DFT results

According to MS1, the (100) surface of RbNaZnS2 [C2/c] (10.1 Å film) has an ionization potential (IP) of 4.92 eV.

At the DFT-LDA level, Rb substituting for K in K2ScRuO6 [Fm-3m] (1 in 8) shows a mean density of states in a window of roughly ±0.4 eV centred on E<sub>F</sub> of 0.364 states/eV per atom.

According to optB88-vdW, the (100) surface of CaRhGa3 [I4mm] (12.6 Å film) (remark: doubtful: the cell's symmetry or starting geometry may have kept it from a lower structure) has an E<sub>vac</sub> − E<sub>F</sub> of 3.71 eV.

At the DD-r2SCANH level, a Se-for-Pb substitution (Se<sub>Pb</sub>) (site 1 of 2) in orthorhombic Pb<sub>3</sub>O<sub>4</sub> [#55] (site fraction 1/12) shows a calculated max. energy gap near E<sub>F</sub> of 2.379 eV and a calculated energy gap between occupied and unoccupied states of 2.379 eV. Experimentally, Pb3O4 (P42/mbc) has a band gap of 2.1 eV (n-type).

At the GGA-PBEsol level, orthorhombic Sc<sub>2</sub>NiIn<sub>2</sub>Sn<sub>4</sub> [#65] shows a Debye temperature (elastic) of 274.1 K.

According to HSE, orthorhombic Y<sub>6</sub>RuRh<sub>5</sub>(010) surface [#65] (film thickness 7.2 Å) has a mean density of states in a window of roughly ±0.2 eV centred on E<sub>F</sub> of 0.484 states/eV per atom.

At the HSE level, LiSrCuF6 [P312] shows a calculated max. energy gap near E<sub>F</sub> of 4.733 eV, a calculated energy gap between occupied and unoccupied states of 4.181 eV and a largest single-site spin moment (m<sub>max</sub>) of 1.313 μB.

At the BEEF-vdW level, tetragonal MnNi<sub>3</sub>Sn<sub>8</sub> [#89] shows a mean density of states in a window of roughly ±0.4 eV centred on E<sub>F</sub> of 0.557 states/eV per atom, a spin polarisation near the Fermi level of -15.30 % and a largest single-site spin moment (m<sub>max</sub>) of 3.076 μB.